First-principles data

When La on the Ga site (La_Ga) in zincblende AsGa (space group F-43m, cubic) (1×10²⁰ cm⁻³ neutral defects, La displaced from the lattice site after relaxation) is calculated with HSE06 (partly with r²SCAN force constants) + T-matrix and Boltzmann transport (remark: the same calculation in r2SCAN missed its lab check; from a small supercell, whose images affect the defect strongly; rough, as an atom is too loosely held to be harmonic), the average phonon-defect relaxation rate 1/τ at 0.5 THz, force-constant change only is 0.33 ns⁻¹, the average phonon-defect relaxation rate 1/τ at 1 THz, force-constant change only is 84 ns⁻¹, the average phonon-defect relaxation rate 1/τ at 1.5 THz, force-constant change only is 35 ns⁻¹, the average phonon-defect relaxation rate 1/τ at 2 THz, force-constant change only is 98 ns⁻¹, the average phonon-defect relaxation rate 1/τ at 3 THz, force-constant change only is 70 ns⁻¹ and the average phonon-defect relaxation rate 1/τ at 4 THz, force-constant change only is 30 ns⁻¹. We ran r²SCAN + T-matrix and Boltzmann transport on Y on Ge's site in diamond-cubic Ge (space group Fd-3m) (charge +1, Y relaxed off the site, no free-carrier scattering, 1e20 defects/cm³) (remark: this method missed its lab check on dopants that give free carriers; rough, as an atom is too loosely held to be harmonic; sensitive to a small gap between the defect's levels) and found that its average phonon-defect relaxation rate 1/τ at 0.5 THz, force-constant change only is 0.40 ns⁻¹, its average phonon-defect relaxation rate 1/τ at 1 THz, force-constant change only is 170 ns⁻¹, its average phonon-defect relaxation rate 1/τ at 1.5 THz, force-constant change only is 52 ns⁻¹, its average phonon-defect relaxation rate 1/τ at 2 THz, force-constant change only is 130 ns⁻¹, its average phonon-defect relaxation rate 1/τ at 3 THz, force-constant change only is 97 ns⁻¹ and its average phonon-defect relaxation rate 1/τ at 4 THz, force-constant change only is 31 ns⁻¹. We ran HSE06 (partly with r²SCAN force constants) + T-matrix and Boltzmann transport on Zn on the In site (Zn_In) in wurtzite InN (space group P6_3mc, hexagonal) (q = -1, defect density 1×10²⁰ cm⁻³, without phonon-carrier scattering) (remark: the same calculation in r2SCAN missed its lab check on dopants that give free carriers; the defect's scattering is probably a little low) and found that its average phonon-defect relaxation rate 1/τ at 0.5 THz, force-constant change only is 0.0019 ns⁻¹, its average phonon-defect relaxation rate 1/τ at 1 THz, force-constant change only is 0.040 ns⁻¹, its average phonon-defect relaxation rate 1/τ at 1.5 THz, force-constant change only is 0.26 ns⁻¹, its average phonon-defect relaxation rate 1/τ at 2 THz, force-constant change only is 1.0 ns⁻¹, its average phonon-defect relaxation rate 1/τ at 3 THz, force-constant change only is 15 ns⁻¹ and its average phonon-defect relaxation rate 1/τ at 4 THz, force-constant change only is 21 ns⁻¹. When interstitial F (F_i) in zincblende CSi (q = -1, defect density 1×10²⁰ cm⁻³, without phonon-carrier scattering) is calculated with PBEsol (partly with r²SCAN force constants) + T-matrix and Boltzmann transport (remark: the same calculation in r2SCAN missed its lab check on dopants that give free carriers; the defect's scattering is probably a little low), the average phonon-defect relaxation rate 1/τ at 2 THz, force-constant change only is 0.13 ns⁻¹, the average phonon-defect relaxation rate 1/τ at 3 THz, force-constant change only is 0.68 ns⁻¹, the average phonon-defect relaxation rate 1/τ at 4 THz, force-constant change only is 2.3 ns⁻¹, the average phonon-defect relaxation rate 1/τ at 6 THz, force-constant change only is 11 ns⁻¹, the average phonon-defect relaxation rate 1/τ at 8 THz, force-constant change only is 40 ns⁻¹ and the average phonon-defect relaxation rate 1/τ at 12 THz, force-constant change only is 26 ns⁻¹. When Li on the Al site (Li_Al) in w-AlN (q = -2, defect density 1×10²⁰ cm⁻³, without phonon-carrier scattering) is calculated with HSE06 (partly with r²SCAN force constants) + T-matrix and Boltzmann transport (remark: the same calculation in r2SCAN missed its lab check on dopants that give free carriers; the defect's scattering is probably a little low), the average phonon-defect relaxation rate 1/τ at 2 THz, force-constant change only is 0.27 ns⁻¹, the average phonon-defect relaxation rate 1/τ at 3 THz, force-constant change only is 1.5 ns⁻¹, the average phonon-defect relaxation rate 1/τ at 4 THz, force-constant change only is 5.3 ns⁻¹, the average phonon-defect relaxation rate 1/τ at 6 THz, force-constant change only is 110 ns⁻¹, the average phonon-defect relaxation rate 1/τ at 8 THz, force-constant change only is 130 ns⁻¹ and the average phonon-defect relaxation rate 1/τ at 12 THz, force-constant change only is 150 ns⁻¹. When interstitial Zn (Zn_i) in zincblende GaP (q = +2, defect density 1×10²⁰ cm⁻³, without phonon-carrier scattering) is calculated with PBEsol (partly with r²SCAN force constants) + T-matrix and Boltzmann transport (remark: the same calculation in r2SCAN missed its lab check on dopants that give free carriers; the defect's scattering is probably a little low), the average phonon-defect relaxation rate 1/τ at 0.5 THz, force-constant change only is 0.0030 ns⁻¹, the average phonon-defect relaxation rate 1/τ at 1 THz, force-constant change only is 0.070 ns⁻¹, the average phonon-defect relaxation rate 1/τ at 1.5 THz, force-constant change only is 0.79 ns⁻¹, the average phonon-defect relaxation rate 1/τ at 2 THz, force-constant change only is 12 ns⁻¹ and the average phonon-defect relaxation rate 1/τ at 3 THz, force-constant change only is 50 ns⁻¹. When Cr on the B site (Cr_B) in BN (space group F-43m, cubic) (defect charge +1, spin moment 2 μB, concentration 1·10²⁰ cm⁻³, neglecting scattering by free electrons and holes) is calculated with r²SCAN + T-matrix and Boltzmann transport (remark: this method missed its lab check on dopants that give free carriers; the defect's scattering is probably a little low; leaves out scattering by the defect's spin or reorientation), the average phonon-defect relaxation rate 1/τ at 3 THz, force-constant change only is 0.21 ns⁻¹, the average phonon-defect relaxation rate 1/τ at 4 THz, force-constant change only is 0.71 ns⁻¹, the average phonon-defect relaxation rate 1/τ at 6 THz, force-constant change only is 4.6 ns⁻¹, the average phonon-defect relaxation rate 1/τ at 8 THz, force-constant change only is 23 ns⁻¹, the average phonon-defect relaxation rate 1/τ at 12 THz, force-constant change only is 230 ns⁻¹ and the average phonon-defect relaxation rate 1/τ at 16 THz, force-constant change only is 120 ns⁻¹. When Li on the In site (Li_In) in zincblende InP (q = -2, defect density 1×10²⁰ cm⁻³, without phonon-carrier scattering) is calculated with PBEsol (partly with r²SCAN force constants) + T-matrix and Boltzmann transport (remark: the same calculation in r2SCAN missed its lab check on dopants that give free carriers; the defect's scattering is probably a little low; the change in the bonds probably reaches beyond the atoms calculated), the average phonon-defect relaxation rate 1/τ at 0.5 THz, force-constant change only is 0.11 ns⁻¹, the average phonon-defect relaxation rate 1/τ at 1 THz, force-constant change only is 3.4 ns⁻¹, the average phonon-defect relaxation rate 1/τ at 1.5 THz, force-constant change only is 58 ns⁻¹, the average phonon-defect relaxation rate 1/τ at 2 THz, force-constant change only is 46 ns⁻¹ and the average phonon-defect relaxation rate 1/τ at 3 THz, force-constant change only is 24 ns⁻¹. We ran HSE06 (partly with r²SCAN force constants) + T-matrix and Boltzmann transport on interstitial Si (Si_i) in zincblende BP (q = +2, defect density 1×10²⁰ cm⁻³, without phonon-carrier scattering) (remark: the same calculation in r2SCAN missed its lab check on dopants that give free carriers; from a small supercell, whose images affect the defect strongly; the force constants are rough) and found that its average phonon-defect relaxation rate 1/τ at 1.5 THz, force-constant change only is 0.070 ns⁻¹, its average phonon-defect relaxation rate 1/τ at 2 THz, force-constant change only is 0.23 ns⁻¹, its average phonon-defect relaxation rate 1/τ at 3 THz, force-constant change only is 1.3 ns⁻¹, its average phonon-defect relaxation rate 1/τ at 4 THz, force-constant change only is 4.7 ns⁻¹, its average phonon-defect relaxation rate 1/τ at 6 THz, force-constant change only is 45 ns⁻¹ and its average phonon-defect relaxation rate 1/τ at 8 THz, force-constant change only is 110 ns⁻¹. When interstitial Mn (Mn_i) in diamond (C) (q = +1, defect density 1×10²⁰ cm⁻³, without phonon-carrier scattering) is calculated with r²SCAN + T-matrix and Boltzmann transport (remark: this method missed its lab check on dopants that give free carriers; rough, as a distortion around the defect is nearly unstable), the average phonon-defect relaxation rate 1/τ at 4 THz, force-constant change only is 17 ns⁻¹, the average phonon-defect relaxation rate 1/τ at 6 THz, force-constant change only is 570 ns⁻¹, the average phonon-defect relaxation rate 1/τ at 8 THz, force-constant change only is 350 ns⁻¹, the average phonon-defect relaxation rate 1/τ at 12 THz, force-constant change only is 230 ns⁻¹, the average phonon-defect relaxation rate 1/τ at 16 THz, force-constant change only is 220 ns⁻¹ and the average phonon-defect relaxation rate 1/τ at 24 THz, force-constant change only is 200 ns⁻¹. When Mg on the Al site (Mg_Al) in cubic AlSb (q = -1, defect density 1×10²⁰ cm⁻³, without phonon-carrier scattering) is calculated with r²SCAN + T-matrix and Boltzmann transport (remark: this method missed its lab check on dopants that give free carriers; the defect's scattering is probably a little low), the average phonon-defect relaxation rate 1/τ at 0.5 THz, force-constant change only is 0.029 ns⁻¹, the average phonon-defect relaxation rate 1/τ at 1 THz, force-constant change only is 0.69 ns⁻¹, the average phonon-defect relaxation rate 1/τ at 1.5 THz, force-constant change only is 19 ns⁻¹, the average phonon-defect relaxation rate 1/τ at 2 THz, force-constant change only is 55 ns⁻¹ and the average phonon-defect relaxation rate 1/τ at 3 THz, force-constant change only is 28 ns⁻¹. When In on the Ge site (In_Ge) in zincblende GeSi (ordered structure, -1 charge state, defect concentration 1×10²⁰ cm⁻³, electron-phonon scattering neglected) is calculated with r²SCAN + T-matrix and Boltzmann transport (remark: this method missed its lab check on dopants that give free carriers; the real, disordered material conducts heat much less well), the average phonon-defect relaxation rate 1/τ at 0.5 THz, force-constant change only is 0.0037 ns⁻¹, the average phonon-defect relaxation rate 1/τ at 1 THz, force-constant change only is 0.059 ns⁻¹, the average phonon-defect relaxation rate 1/τ at 1.5 THz, force-constant change only is 0.34 ns⁻¹, the average phonon-defect relaxation rate 1/τ at 2 THz, force-constant change only is 2.0 ns⁻¹, the average phonon-defect relaxation rate 1/τ at 3 THz, force-constant change only is 53 ns⁻¹ and the average phonon-defect relaxation rate 1/τ at 4 THz, force-constant change only is 31 ns⁻¹. We ran PBEsol (partly with r²SCAN force constants) + T-matrix and Boltzmann transport on As on the In site (As_In) in GaInO4Zn (space group R3m, rhombohedral) (ordered model, charge q = 0, n_def = 1×10²⁰ cm⁻³) (remark: the same calculation in r2SCAN missed its lab check; the real, disordered material conducts heat much less well) and found that its average phonon-defect relaxation rate 1/τ at 0.5 THz, force-constant change only is 0.017 ns⁻¹, its average phonon-defect relaxation rate 1/τ at 1 THz, force-constant change only is 0.33 ns⁻¹, its average phonon-defect relaxation rate 1/τ at 1.5 THz, force-constant change only is 70 ns⁻¹, its average phonon-defect relaxation rate 1/τ at 2 THz, force-constant change only is 25 ns⁻¹, its average phonon-defect relaxation rate 1/τ at 3 THz, force-constant change only is 62 ns⁻¹ and its average phonon-defect relaxation rate 1/τ at 4 THz, force-constant change only is 47 ns⁻¹. When Se on the O site (Se_O) in B1 MgO (electrically neutral, 1x10^20 defects/cc) is calculated with HSE06 (partly with r²SCAN force constants) + T-matrix and Boltzmann transport (remark: the same calculation in r2SCAN missed its lab check), the average phonon-defect relaxation rate 1/τ at 2 THz, force-constant change only is 0.23 ns⁻¹, the average phonon-defect relaxation rate 1/τ at 3 THz, force-constant change only is 1.6 ns⁻¹, the average phonon-defect relaxation rate 1/τ at 4 THz, force-constant change only is 7.7 ns⁻¹, the average phonon-defect relaxation rate 1/τ at 6 THz, force-constant change only is 200 ns⁻¹, the average phonon-defect relaxation rate 1/τ at 8 THz, force-constant change only is 200 ns⁻¹ and the average phonon-defect relaxation rate 1/τ at 12 THz, force-constant change only is 240 ns⁻¹. We ran r²SCAN + T-matrix and Boltzmann transport on La on the Al site (La_Al) in zincblende AlAs (electrically neutral, 1x10^20 defects/cc) (remark: this method missed its lab check) and found that its average phonon-defect relaxation rate 1/τ at 0.5 THz, force-constant change only is 0.31 ns⁻¹, its average phonon-defect relaxation rate 1/τ at 1 THz, force-constant change only is 14 ns⁻¹, its average phonon-defect relaxation rate 1/τ at 1.5 THz, force-constant change only is 360 ns⁻¹, its average phonon-defect relaxation rate 1/τ at 2 THz, force-constant change only is 64 ns⁻¹, its average phonon-defect relaxation rate 1/τ at 3 THz, force-constant change only is 75 ns⁻¹ and its average phonon-defect relaxation rate 1/τ at 4 THz, force-constant change only is 59 ns⁻¹. When Si on the Al site (Si_Al) in cubic AlP (q = +1, defect density 1×10²⁰ cm⁻³, without phonon-carrier scattering) is calculated with HSE06 (partly with r²SCAN force constants) + T-matrix and Boltzmann transport (remark: the same calculation in r2SCAN missed its lab check on dopants that give free carriers; the defect's scattering is probably a little low), the average phonon-defect relaxation rate 1/τ at 1 THz, force-constant change only is 0.012 ns⁻¹, the average phonon-defect relaxation rate 1/τ at 1.5 THz, force-constant change only is 0.065 ns⁻¹, the average phonon-defect relaxation rate 1/τ at 2 THz, force-constant change only is 0.24 ns⁻¹, the average phonon-defect relaxation rate 1/τ at 3 THz, force-constant change only is 2.9 ns⁻¹, the average phonon-defect relaxation rate 1/τ at 4 THz, force-constant change only is 16 ns⁻¹ and the average phonon-defect relaxation rate 1/τ at 6 THz, force-constant change only is 39 ns⁻¹. When Nb on a lattice site (Nb_Si) in c-Si (defect charge -1, spin moment 2 μB, concentration 1·10²⁰ cm⁻³, neglecting scattering by free electrons and holes) is calculated with HSE06 (partly with r²SCAN force constants) + T-matrix and Boltzmann transport (remark: the same calculation in r2SCAN missed its lab check on dopants that give free carriers; leaves out scattering by the defect's spin or reorientation; from a small supercell, whose images affect the defect strongly), the average phonon-defect relaxation rate 1/τ at 1 THz, force-constant change only is 0.22 ns⁻¹, the average phonon-defect relaxation rate 1/τ at 1.5 THz, force-constant change only is 1.2 ns⁻¹, the average phonon-defect relaxation rate 1/τ at 2 THz, force-constant change only is 4.6 ns⁻¹, the average phonon-defect relaxation rate 1/τ at 3 THz, force-constant change only is 140 ns⁻¹, the average phonon-defect relaxation rate 1/τ at 4 THz, force-constant change only is 220 ns⁻¹ and the average phonon-defect relaxation rate 1/τ at 6 THz, force-constant change only is 120 ns⁻¹. We ran HSE06 (partly with r²SCAN force constants) + T-matrix and Boltzmann transport on Pd on the In site (Pd_In) in bixbyite In2O3 (In site with S6 symmetry, charge state +1, free-carrier scattering neglected, defect concentration 1 × 10²⁰ cm⁻³) (remark: the same calculation in r2SCAN missed its lab check on dopants that give free carriers; the defect's scattering is probably a little low) and found that its average phonon-defect relaxation rate 1/τ at 0.5 THz, force-constant change only is 0.015 ns⁻¹, its average phonon-defect relaxation rate 1/τ at 1 THz, force-constant change only is 0.21 ns⁻¹, its average phonon-defect relaxation rate 1/τ at 1.5 THz, force-constant change only is 0.93 ns⁻¹, its average phonon-defect relaxation rate 1/τ at 2 THz, force-constant change only is 2.8 ns⁻¹, its average phonon-defect relaxation rate 1/τ at 3 THz, force-constant change only is 20 ns⁻¹ and its average phonon-defect relaxation rate 1/τ at 4 THz, force-constant change only is 35 ns⁻¹. We ran PBEsol (partly with r²SCAN force constants) + T-matrix and Boltzmann transport on As on the Al site (As_Al) in α-Al2O3 (electrically neutral, 1x10^20 defects/cc) (remark: the same calculation in r2SCAN missed its lab check) and found that its average phonon-defect relaxation rate 1/τ at 2 THz, force-constant change only is 0.41 ns⁻¹, its average phonon-defect relaxation rate 1/τ at 3 THz, force-constant change only is 2.2 ns⁻¹, its average phonon-defect relaxation rate 1/τ at 4 THz, force-constant change only is 7.8 ns⁻¹, its average phonon-defect relaxation rate 1/τ at 6 THz, force-constant change only is 77 ns⁻¹, its average phonon-defect relaxation rate 1/τ at 8 THz, force-constant change only is 130 ns⁻¹ and its average phonon-defect relaxation rate 1/τ at 12 THz, force-constant change only is 120 ns⁻¹. When Ti on the Ga site (Ti_Ga) in beta-Ga2O3 (q = +1 defects on Ga(oct) sites at 1E20/cm³, excl. free-carrier scattering) is calculated with r²SCAN + T-matrix and Boltzmann transport (remark: this method missed its lab check on dopants that give free carriers; the defect's scattering is probably a little low; the change in the bonds probably reaches beyond the atoms calculated; the longest shear waves are probably too slow), the average phonon-defect relaxation rate 1/τ at 1 THz, force-constant change only is 0.061 ns⁻¹. We ran r²SCAN + T-matrix and Boltzmann transport on Ca on the Zn site (Ca_Zn) in zincite (OZn) (electrically neutral, 1x10^20 defects/cc) (remark: this method missed its lab check) and found that its average phonon-defect relaxation rate 1/τ at 1.5 THz, force-constant change only is 8.0 ns⁻¹, its average phonon-defect relaxation rate 1/τ at 2 THz, force-constant change only is 46 ns⁻¹, its average phonon-defect relaxation rate 1/τ at 3 THz, force-constant change only is 33 ns⁻¹ and its average phonon-defect relaxation rate 1/τ at 4 THz, force-constant change only is 14 ns⁻¹. When Co on B's site in cubic BAs (space group F-43m) (charge -1, 3 unpaired electrons, no free-carrier scattering, 1e20 defects/cm³) is calculated with PBEsol (partly with r²SCAN force constants) + T-matrix and Boltzmann transport (remark: the same calculation in r2SCAN missed its lab check on dopants that give free carriers; leaves out scattering by the defect's spin or reorientation; from a small supercell, whose images affect the defect strongly), the average phonon-defect relaxation rate 1/τ at 1.5 THz, force-constant change only is 0.23 ns⁻¹, the average phonon-defect relaxation rate 1/τ at 2 THz, force-constant change only is 0.78 ns⁻¹, the average phonon-defect relaxation rate 1/τ at 3 THz, force-constant change only is 6.1 ns⁻¹, the average phonon-defect relaxation rate 1/τ at 4 THz, force-constant change only is 85 ns⁻¹, the average phonon-defect relaxation rate 1/τ at 6 THz, force-constant change only is 47 ns⁻¹ and the average phonon-defect relaxation rate 1/τ at 8 THz, force-constant change only is 27 ns⁻¹. When Cu on the Ga site (Cu_Ga) in hexagonal GaN (defect charge -1, spin moment 1 μB, 1×10²⁰ defects per cm³, phonon-electron scattering not included) is calculated with HSE06 (partly with r²SCAN force constants) + T-matrix and Boltzmann transport (remark: the same calculation in r2SCAN missed its lab check on dopants that give free carriers; the defect's scattering is probably a little low; leaves out scattering by the defect's spin or reorientation), the average phonon-defect relaxation rate 1/τ at 1 THz, force-constant change only is 1.8 ns⁻¹, the average phonon-defect relaxation rate 1/τ at 1.5 THz, force-constant change only is 12 ns⁻¹, the average phonon-defect relaxation rate 1/τ at 2 THz, force-constant change only is 59 ns⁻¹, the average phonon-defect relaxation rate 1/τ at 3 THz, force-constant change only is 150 ns⁻¹, the average phonon-defect relaxation rate 1/τ at 4 THz, force-constant change only is 110 ns⁻¹ and the average phonon-defect relaxation rate 1/τ at 6 THz, force-constant change only is 46 ns⁻¹. We ran PBEsol (partly with r²SCAN force constants) + T-matrix and Boltzmann transport on Na on the Hf site (Na_Hf) in monoclinic HfO2 (q = -3, defect density 1×10²⁰ cm⁻³, without phonon-carrier scattering) (remark: the same calculation in r2SCAN missed its lab check on dopants that give free carriers; the defect's scattering is probably a little low; the host's anharmonic force constants fit less well than usual) and found that its average phonon-defect relaxation rate 1/τ at 1.5 THz, force-constant change only is 9.8 ns⁻¹, its average phonon-defect relaxation rate 1/τ at 2 THz, force-constant change only is 67 ns⁻¹, its average phonon-defect relaxation rate 1/τ at 3 THz, force-constant change only is 120 ns⁻¹, its average phonon-defect relaxation rate 1/τ at 4 THz, force-constant change only is 87 ns⁻¹, its average phonon-defect relaxation rate 1/τ at 6 THz, force-constant change only is 110 ns⁻¹ and its average phonon-defect relaxation rate 1/τ at 8 THz, force-constant change only is 100 ns⁻¹.